{"compound": "In₂Sb₂S₃Se₃", "space_group": "R3m", "system": "under biaxial strain of +1% in the (0001) plane", "method": "HSE06+D3(BJ)", "computed band gap [eV]": 1.23}
{"compound": "Mg2CdZnO4", "space_group": "Cm", "system": "-0.5% biaxial strain in the (001) plane", "method": "r2SCAN", "longest distance from Cd to its first shell of neighbours [Å]": 2.177, "strain normal to the (001) plane [%]": 0.540}
{"compound": "KRbCdZn₂Se₄", "space_group": "Cm", "system": "with the lattice vectors of KRbMgZn₂Se₄", "method": "AM05", "computed band gap [eV]": 1.40}
{"compound": "Na2HgBr4", "space_group": "Cmmm", "method": "HSE06", "computed band gap [eV]": 2.84}
{"compound": "TaGaSCl₄", "space_group": "C2", "method": "r²SCAN+rVV10", "volume [Å³/atom]": 25.6}
{"compound": "YTeF", "space_group": "C2/m", "method": "HSE06", "lattice constant a [Å]": 7.184, "lattice constant b [Å]": 4.149, "lattice constant c [Å]": 10.12, "density [g/cm³]": 5.338, "mean distance to the nearest neighbour [Å]": 2.708, "mean distance from Y to its 6 nearest neighbours [Å]": 2.708}
{"compound": "Hf2TiSe3Te3", "space_group": "P3m1", "system": "+4.5% uniaxial strain along [11-20], other dimensions held", "method": "LDA", "density of states within about 0.2 eV of the Fermi level [states/eV per atom]": 0.281}
{"compound": "Zn₂ZrO₄", "space_group": "Imma", "method": "PBEsol", "lowest optical phonon at the zone centre (negative if imaginary) [cm⁻¹]": 39.33, "mean electronic relative permittivity": 4.721, "long-wavelength refractive index (mean over directions)": 2.173}
{"compound": "TiNiCoAl", "space_group": "F-43m", "method": "SCAN", "remark": "doubtful: a missing or small moment may come from starting with too little spin, or none", "volume [Å³/atom]": 12.1}
{"compound": "Zn₃Ga₃Sb₂AsS₃", "space_group": "Cm", "method": "PBEsol", "energy of formation [eV/atom]": -0.41}
{"compound": "Zr2InN", "space_group": "P63/mmc", "system": "+2% biaxial strain in the (11-20) plane", "method": "HSE06", "remark": "without LO-TO splitting", "top optical phonon [cm-1]": 529}
{"compound": "ZnInGe₃", "space_group": "Cm", "method": "HSE06", "volume [Å³/atom]": 21.1}
{"compound": "MoFe4", "space_group": "Fmmm", "method": "r²SCAN+rVV10", "volume [Å³/atom]": 12.3}
{"compound": "Al4ZrTiO10", "space_group": "Amm2", "method": "HSE06", "remark": "without LO-TO splitting", "top optical phonon [cm-1]": 884}
{"compound": "WCoGe", "space_group": "P6₃mc", "method": "PBEsol", "bulk modulus [GPa]": 221}
{"compound": "RbAuSeS", "space_group": "Pmc21", "method": "SevenNet-l3i5 (machine-learned potential)", "shear modulus (Hill average) [GPa]": 6.73, "Young's modulus (Hill average) [GPa]": 18.14, "highest zone-centre vibration of the computed cell [cm⁻¹]": 296.5, "energy of mixing from RbAuS2 and RbAuSe2 in the P4/mbm structure [meV/atom]": -0.416, "Poisson's ratio (Hill average)": 0.347, "longitudinal speed of sound in a polycrystal [km/s]": 2.259}
{"compound": "SnSi₃", "space_group": "R3̄m", "method": "PBEsol", "remark": "doubtful: the gap is so narrow that the bands may be crossed or inverted", "computed band gap [eV]": 0.04}
{"compound": "InAlO3", "space_group": "R32", "method": "PBEsol", "shear modulus (Hill average) [GPa]": 89.55, "Young's modulus (Hill average) [GPa]": 233.9, "elastic constant C11 [GPa]": 353.9, "elastic constant C12 [GPa]": 170.1, "elastic constant C13 [GPa]": 120.9}
{"compound": "SrMg2P2O8", "space_group": "R-3", "method": "r2SCAN", "static permittivity": 10.8}
{"compound": "Ga₂Al₂N₃As", "space_group": "P3m1", "system": "under 5 GPa", "method": "r2SCAN", "lattice constant a [Å]": 3.266, "lattice constant c [Å]": 11.08, "density [g/cm³]": 5.035, "mean distance to the nearest neighbour [Å]": 1.977}
{"compound": "NaO₃", "space_group": "P2₁", "system": "uniaxial [001] strain of +1%", "method": "LDA", "density of states within about 0.2 eV of the Fermi level [states/eV per atom]": 1.129}
{"compound": "Hf₄AlPC₂", "space_group": "P6̄m2", "method": "HSE06", "computed band gap [eV]": 0.00}
{"compound": "In₃GaS₃Se₃", "space_group": "R3", "system": "under biaxial strain of -3% in the (0001) plane, other dimensions fixed", "method": "SCAN", "computed smallest direct gap [eV]": 0.224}
{"compound": "CuAgWS4", "space_group": "I222", "method": "LDA", "volume [Å³/atom]": 20.9}
{"compound": "Zr₂VMo₃N₆", "space_group": "P312", "method": "PET-OMat-S (machine-learned potential)", "volume [Å³/atom]": 10.6}
{"compound": "Ir2NiCuAl4", "space_group": "Cmmm", "method": "r²SCAN+rVV10", "energy of formation [eV/atom]": -0.73}
{"compound": "CdY₂ScC", "space_group": "P4/mmm", "method": "PBEsol", "energy of formation [eV/atom]": -0.43}
{"compound": "KSrBi", "space_group": "P4/nmm", "method": "DD-RSH-CAM", "computed band gap [eV]": 1.45}
{"compound": "NbRu₃", "space_group": "I4/mmm", "system": "with the lattice vectors of NbAl₃", "method": "r2SCAN", "resistivity times mean free path, ρλ (in the basal plane) [10⁻¹⁶ Ω m²]": 6.385, "resistivity times mean free path, ρλ (along c) [10⁻¹⁶ Ω m²]": 4.579}
{"compound": "NbNi₃", "space_group": "Pmmn", "system": "under biaxial strain of +1.6% in the (010) plane, other dimensions fixed", "method": "r²SCAN+SOC", "density of states within about 0.2 eV of the Fermi level [states/eV per atom]": 0.639, "energy relative to the unstrained cell [meV/atom]": 9.679, "mean in-plane stress, positive in tension [GPa]": 7.922}
{"compound": "NaKS", "space_group": "P4/nmm", "method": "PBEsol", "lowest optical phonon at the zone centre (negative if imaginary) [cm⁻¹]": -78.52, "mean electronic relative permittivity": 3.784, "long-wavelength refractive index (mean over directions)": 1.945}
{"compound": "Sn₄STe₃", "space_group": "R3̄m", "system": "uniaxial [112̄0] strain of +2%", "method": "r²SCAN+SOC", "volume [Å³/atom]": 30.3}